First-principles data

a freestanding (001)-oriented monoclinic HfO2 (P21/c) thin film with a thickness of 6 cation layers (H2O uptake: 4 per 26 Å² per face) was studied in r²SCAN on r²SCAN+rVV10 geometries (remark: not checked against measurements; some molecules are loosely bound and turn easily; sensitive to the arrangement of H), where its abs(E_vac(top face) − E_vac(bottom face)) equals 0.01 eV.
Within LDA on r²SCAN+rVV10 geometries, a free-standing (112) film of 8 cation layers cut from tetragonal (P42/nmc) ZrO2 (indexed on a 3.6 × 3.6 × 5.2 Å cell, with 3 × (O replaced by NH) on each face per 37 Å² cell) (remark: not checked against measurements; sensitive to the arrangement of H) is found to have an abs(E_vac(top face) − E_vac(bottom face)) of 0.00 eV.